Calculated properties

ωB97M-V//ωB97X-D3(BJ) run on Br atom elimination from RuO₂Br upon gas-phase electron capture to leave the RuO₂⁻ anion (remark: not checked against measurements; unsure, as CCSD(T) disagrees) finished: thermochemical threshold at 0 K = 0.19 eV
PBE0-D3(BJ)//ωB97X-D3(BJ) run on dissociative electron ionisation of an isolated MoOBr₃ molecule giving neutral MoBr₃, O⁺ and 2 outgoing electrons (remark: not checked against measurements) finished: thermochemical threshold at 0 K = 19.70 eV
PBE0-D3(BJ)//ωB97X-D3(BJ) run on gas-phase EI fragmentation Cu(NH₂) + e⁻ → [NH₂]⁺ + Cu + 2e⁻ (remark: not checked against measurements) finished: thermochemical threshold at 0 K = 13.49 eV
r2SCAN-D4//ωB97X-D3(BJ) run on gas-phase dissociative electron attachment e⁻ + SiI(NMe2)3 → Si(NMe2)3 + I⁻ (remark: not checked against measurements) finished: thermochemical threshold at 0 K = 0.43 eV
r2SCAN-D4//ωB97X-D3(BJ) run on gas-phase ion-pair formation e⁻ + HNsBu2 → NsBu2⁺ (rearranged) + H⁻ + e⁻, parent molecule: di-sec-butylamine (remark: not checked against measurements) finished: thermochemical threshold at 0 K = 7.62 eV
B2GP-PLYP-D3(BJ)//ωB97X-D3(BJ) run on the gas-phase dissociative electron attachment e⁻ + ReF5 → ReF4 + F⁻ (remark: not checked against measurements) finished: thermochemical threshold at 0 K = 0.71 eV
B2GP-PLYP-D3(BJ)//ωB97X-D3(BJ) run on the gas-phase dissociative electron attachment e⁻ + SiF3(OPh) → SiF2(OPh) + F⁻ (remark: not checked against measurements) finished: thermochemical threshold at 0 K = 3.59 eV
r2SCAN-D4//ωB97X-D3(BJ) run on gas-phase dissociative ionization e⁻ + InF3(NCMe) → InF3⁺ + MeCN + 2 e⁻, NCMe: acetonitrile (remark: not checked against measurements) finished: thermochemical threshold at 0 K = 13.70 eV
PBE0-D3(BJ)//ωB97X-D3(BJ) run on gas-phase ion-pair formation e⁻ + CoCp(N2) → CoCp⁻ + N2⁺ + e⁻ (remark: not checked against measurements; a structure keeps a stray imaginary mode) finished: thermochemical threshold at 0 K = 16.08 eV
r2SCAN-D4//ωB97X-D3(BJ) run on gas-phase dissociative electron attachment e⁻ + MoO2Cl(OtBu) → MoO2(OtBu) + Cl⁻ (remark: not checked against measurements) finished: thermochemical threshold at 0 K = 0.91 eV
B2GP-PLYP-D3(BJ)//ωB97X-D3(BJ) run on the gas-phase dissociative ionization e⁻ + Rh(Me-amd)(C2H4) → Rh(C2H4)⁺ + Me-amd + 2 e⁻, Me-amd: N,N'-dimethylacetamidinato (remark: not checked against measurements) finished: thermochemical threshold at 0 K = 10.56 eV
CCSD(T)//ωB97X-D3(BJ) run on gas-phase EI fragmentation SbO₂(OH) + e⁻ → [SbO(OH)]⁺ + O + 2e⁻ (remark: not checked against measurements) finished: thermochemical threshold at 0 K = 12.23 eV
r2SCAN-D4//ωB97X-D3(BJ) run on gas-phase dissociative ionization e⁻ + AgCl(CNMe) → Ag(CNMe) + Cl⁺ + 2 e⁻, CNMe: methyl isocyanide (remark: not checked against measurements) finished: thermochemical threshold at 0 K = 17.62 eV
CCSD(T)//ωB97X-D3(BJ) run on process e⁻ + Sr(OH)₂ → Sr(OH)⁻ + OH (DEA, gas phase) (remark: not checked against measurements) finished: thermochemical threshold at 0 K = 3.61 eV
PBE0-D3(BJ)//ωB97X-D3(BJ) run on dissociative electron ionisation of an isolated CFI molecule giving neutral CI, F⁺ and 2 outgoing electrons finished: thermochemical threshold at 0 K = 22.33 eV
B2GP-PLYP-D3(BJ)//ωB97X-D3(BJ) run on the gas-phase dissociative ionization e⁻ + CuCl(SMe2) → CuCl⁺ + Me2S + 2 e⁻ (remark: not checked against measurements) finished: thermochemical threshold at 0 K = 12.01 eV
ωB97M-V//ωB97X-D3(BJ) run on gas-phase dissociative electron attachment e⁻ + SiMe2(NiPr2) → SiMe(NiPr2) + CH3⁻ (remark: not checked against measurements) finished: thermochemical threshold at 0 K = 1.91 eV
B2GP-PLYP-D3(BJ)//ωB97X-D3(BJ) run on the gas-phase dissociative electron attachment e⁻ + Bi(SiH3) → Bi + SiH3⁻ (remark: not checked against measurements) finished: thermochemical threshold at 0 K = 0.77 eV
r2SCAN-D4//ωB97X-D3(BJ) run on gas-phase dissociative electron attachment e⁻ + MoOCl(OEt) → MoCl(OEt) + O⁻ (remark: not checked against measurements) finished: thermochemical threshold at 0 K = 5.35 eV
B2GP-PLYP-D3(BJ)//ωB97X-D3(BJ) run on gas-phase dissociative ionization e⁻ + GaMe(CF3) → Ga(CF3) + CH3⁺ + 2 e⁻ (remark: not checked against measurements) finished: thermochemical threshold at 0 K = 11.06 eV
PBE0-D3(BJ)//ωB97X-D3(BJ) run on gas-phase EI fragmentation AsHBr₂ + e⁻ → [AsBr₂]⁺ + H + 2e⁻ (remark: not checked against measurements) finished: thermochemical threshold at 0 K = 11.05 eV
r2SCAN-D4//ωB97X-D3(BJ) run on gas-phase dissociative ionization e⁻ + Sc(SiMe3)Cl2 → ScCl2⁺ + SiMe3 + 2 e⁻ (remark: not checked against measurements) finished: thermochemical threshold at 0 K = 9.11 eV
PBE0-D3(BJ)//ωB97X-D3(BJ) run on the gas-phase dissociative ionization e⁻ + MoCl5(NHtBu) → MoCl4(NHtBu)⁺ + Cl + 2 e⁻ (remark: not checked against measurements; the neutral has a lower form) finished: thermochemical threshold at 0 K = 9.59 eV
CCSD(T)//ωB97X-D3(BJ) run on gas-phase dissociative ionization e⁻ + SiF2(NEtMe) → SiF2⁺ + NEtMe + 2 e⁻ (remark: not checked against measurements) finished: thermochemical threshold at 0 K = 12.80 eV
B2GP-PLYP-D3(BJ)//ωB97X-D3(BJ) run on the gas-phase dissociative ionization e⁻ + ZnMe(CH2Ph) → Zn(CH2Ph) + CH3⁺ + 2 e⁻ (remark: not checked against measurements) finished: thermochemical threshold at 0 K = 12.76 eV
ωB97M-V//ωB97X-D3(BJ) run on F atom elimination from CF₃CHO upon gas-phase electron capture to leave the CF₂CHO⁻ anion, parent molecule: trifluoroacetaldehyde (remark: not checked against measurements) finished: thermochemical threshold at 0 K = 3.15 eV
PBE0-D3(BJ)//ωB97X-D3(BJ) run on gas-phase NH₂⁺ formation via e⁻ + PH₂(NH₂) → PH₂ + NH₂⁺ + 2e⁻ (remark: not checked against measurements) finished: thermochemical threshold at 0 K = 14.22 eV
ωB97M-V//ωB97X-D3(BJ) run on gas-phase dissociative ionization e⁻ + LaMe2 → LaMe + CH3⁺ + 2 e⁻ (remark: not checked against measurements) finished: thermochemical threshold at 0 K = 12.24 eV
r2SCAN-D4//ωB97X-D3(BJ) run on reaction AsH₃(g) + e⁻ → AsH₂⁺(g) + H⁻(g) + e⁻ (remark: not checked against measurements) finished: thermochemical threshold at 0 K = 12.05 eV
B2GP-PLYP-D3(BJ)//ωB97X-D3(BJ) run on the gas-phase dissociative electron attachment e⁻ + GaH3(AsH3) → GaH2(AsH3)⁻ + H (remark: not checked against measurements) finished: thermochemical threshold at 0 K = 2.36 eV
ωB97M-V//ωB97X-D3(BJ) run on the gas-phase dissociative ionization e⁻ + Ru(chd)(CO)2 → Ru(CO)2⁺ + chd + 2 e⁻, chd: 1,3-cyclohexadiene (remark: not checked against measurements) finished: thermochemical threshold at 0 K = 9.90 eV
r2SCAN-D4//ωB97X-D3(BJ) run on gas-phase ion-pair formation e⁻ + BCl2(NHtBu) → BCl2⁻ + NHtBu⁺ (rearranged) + e⁻ (remark: not checked against measurements) finished: thermochemical threshold at 0 K = 9.13 eV